1. monoclinic ZrO₂ in No. 14, Ru at the Zr position (RuZr), charge -3, spin 1/2, about C1 symmetry, nucleus: Zr with 7 O at 1.98 to 2.30 Å, 3.65 Å from the atom with the most spin: r2SCAN on HSE06 geometries (remark: this charge is never the stable one) Voronoi spin population of the atom 0.009 electrons
2. α-quartz SiO2 in P3221, C on O's site next to interstitial K, charge 0, spin 1/2, about C1 symmetry, nucleus: Si with 3 O at 1.61 to 1.65 Å and 1 C at 1.84 Å, part of the defect, 1.84 Å from the atom with the most spin: PBEsol on HSE06 geometries Voronoi spin population of the atom 0.023 electrons
3. monoclinic HfO2 in P21/c, N on O's site next to Zr on Hf's site, charge 0, spin 1/2, on the O site with 3 Hf at a mean 2.08 Å, about C1 symmetry, nucleus: Hf with 6 O at 2.06 to 2.26 Å and 1 N at 2.11 Å, 2.11 Å from the atom with the most spin: HSE06 (remark: this charge is never the stable one) Voronoi spin population of the atom 0.006 electrons, s contribution to the site's PAW-sphere spin magnetisation -0.001 electrons
4. hafnon (HfSiO₄), Al-F pair (AlSi–FO), charge -1, spin 1/2, about Cs symmetry, nucleus: O with 1 Si at 1.60 Å and 2 Hf at 2.14 to 2.18 Å, 2.14 Å from the atom with the most spin: r2SCAN on HSE06 geometries (remark: this charge is never the stable one) Voronoi spin population of the atom 0.043 electrons